Calculated properties

compound, system, functional, remark, result
the gas-phase oxidative addition Ir(acac)(CO) + CH3OH → IrH(CH3O)(acac)(CO), acac: acetylacetonate, ωB97X-D3(BJ), -, Hirshfeld (stockholder) charge of iridium in the product 0.31 e
gas-phase reaction cyclo[CH2CH2CH2CH2CHCH] → chd + H2, "chd: 1,3-cyclohexadiene", PBE0-D3(BJ), the same calculation in ωB97M-V missed its lab check on main-group barriers, "enthalpy of activation at 298 K for a single step 243.8 kJ/mol; ΔS‡(298 K, 1 bar), single step -7 J/(mol K)"
wurtzite GaN, Al_i, r²SCAN, -, QTAIM charge of the Al atom with the defect in the +3 charge state 2.50 e; QTAIM charge of the Al atom with the defect in the +1 charge state 2.49 e
polar orthorhombic HfO2 (space group Pca2₁), "(111) film, biaxial strain ε = -2%, uniform switching, tetragonal pathway", HSE06 on r2SCAN+rVV10 geometries, -, computed bandgap energy (at the transition state) 6.5 eV
"aqueous conversion of [Al(C2H6O2)(H2O)5]³⁺ (octahedral, singlet, ligand bound by 1 alcohol OH, protonated at alcohol O and coordinated alcohol O) to [Al(C2H6O2)(H2O)4]³⁺ (octahedral, singlet, ligand bound by 2 alcohol OH, protonated at coordinated alcohol O ×2)", "balanced by liquid water; ligand, in any protonation state: ethylene glycol", PBE0-D3(BJ)/SMD//B3LYP-D4 with no outer waters, not checked against measurements, "standard Gibbs energy change (ΔG°, 25 °C) 10.9 kJ/mol"
wurtzite AlN with Sr on 4.17% of the cation sites and Sn on 4.17% of the cation sites, "stress-free, one quasi-random Al44Sr2Sn2N48 cell", r2SCAN+rVV10, -, "open-circuit LA velocity along c, vL^D 10.13 km s⁻¹"
"V–Zn pair (neutral atoms, isolated)", "lowest-lying state found, classical elastic scattering, repulsive part of the interaction, vs. relative kinetic energy", scalar-relativistic CCSD(T), "not checked against measurements; less sure, as one determinant describes the pair poorly", cross section for momentum transfer at an energy of 100 eV 3.47 Å²; cross section for momentum transfer at an energy of 300 eV 2.05 Å²; cross section for momentum transfer at an energy of 1000 eV 1.06 Å²; cross section for momentum transfer at an energy of 3000 eV 0.554 Å²
Au_6 cluster on 1L-WSe2, "lowest-energy isomer identified, without surface reaction", r2SCAN+rVV10, this method missed its lab check; the program warned about an electronic state, "reaction energy for cluster(N) → cluster(N−1) + isolated adatom, all adsorbed 2.46 eV"
bare (0001) surface of α-Al2O3, "surface Al atom (bonded to 3 O, and to N of the adsorbate; 0.3 Å above the adsorbate-free surface's top heavy atom; one of 3 alike) beside intact adsorbed Hf(NEtMe)4, surface coverage 0.73 nm⁻²", PBEsol ΔSCF on r2SCAN+rVV10 geometries, "its lab check passed, but had no case like this", ΔEB(Al 2p3/2) relative to the substrate line -0.59 eV
beta-Ga2O3, "Mg_Ga–H_i center, most favourable atomic arrangement for each defect charge", DD-r2SCAN, not checked against measurements, "defect relaxation volume for q = 0 4.4 Å^3; slope of the defect formation energy versus biaxial strain in the (001) plane (tensile positive) for charge state 0 -100 meV/%; strain derivative of the defect formation energy under uniaxial tension along [100], charge state 0 -48 meV/%"
the reaction C2* → 2 C* on Ni/Si-terminated NiSi(111), -, harmonic transition-state theory on RPBE//rev-vdW-DF2, the surface itself rearranges, "log10 kb (s⁻¹ per site, unit coverages) at 300 °C -1.2"
beta-Si3N4, "Cd_Si, most favourable atomic arrangement for each defect charge", r²SCAN, the spin is unsure; the supercell may bias an open shell's anisotropy; not checked against measurements, "slope of the defect formation energy versus biaxial strain in the (001) plane (tensile positive) for charge state 0 -385 meV/%; dE_f/dε for uniaxial stress ∥ [100] (ε > 0 in tension, q = 0, min. over orientations) -180 meV/%; strain sensitivity of the defect formation energy under [100] uniaxial tensile stress, signed maximum over orientations (q = 0) -38 meV/%"
the reaction SiHOCH(CH2N(CH3)2)(CH3)* → dmap* + SiH* on Cu(111), dmap: 1-dimethylamino-2-propoxide, RPBE//rev-vdW-DF2, -, energy barrier for the surface reaction from the adsorbed initial state 1.43 eV
the gas-phase protolysis MoF6 + CH3CH(CH3)OH → Mo(CH3CH(CH3)O)F5 + HF, -, ωB97X-D3(BJ), -, "length of the reacting Mo–F bond in the first reactant 1.82 Å; Mayer bond order in reactant 1 of the Mo–F bond involved in the reaction 0.97; q(Mo) (Hirshfeld, reactant 1) 1.15 e; H–O bond length (reacting bond, second reactant) 0.96 Å; Mayer bond order in reactant 2 of the H–O bond involved in the reaction 0.98"
amorphous ZrSiO4, "reaction Zr-O + H2O → Zr-OH + H-O of one molecule with one Zr-O bond, at one 1.99 Å bond picked as typical, with the attacked Zr bonded to 8 O, and the leaving O to 1 Si and 1 Zr at an angle of 160° to the bond", PBE0-D3(BJ) on r2SCAN+rVV10 geometries, the same calculation in r2SCAN+rVV10 missed its lab check on reaction energies; a learned potential made the glass; other bonds change too; the search is unsure in glasses with a metal; the attacked bond doesn't fully break, E(product) − E(empty glass) − E(free molecule) 0.95 eV
gaseous 4-MeOC6H4NH2, name: 4-methoxyaniline, PBE0-D3(BJ)//ωB97X-D3(BJ), -, vertical ionization energy 7.26 eV; IP_ad 6.86 eV